{"formula": "amorphous InGaZnO4 cooled from the melt at 270 K/ps", "case": "O atom (bonded to 2 In and 2 Zn; 2.52 Å from the defect) at an O vacancy holding one H (charge +1; as H on metal; the missing O was bonded to 2 In, 1 Ga and 1 Zn; nearest metals Ga at 1.8 Å, Zn at 2.2 Å, In at 2.6 Å, In at 2.8 Å and Ga at 3.3 Å)", "xc": "HSE06 on r²SCAN geometries", "remark": "such values missed their lab check; a learned potential made the glass", "NQCC C_Q for ¹⁷O [MHz]": 5.54}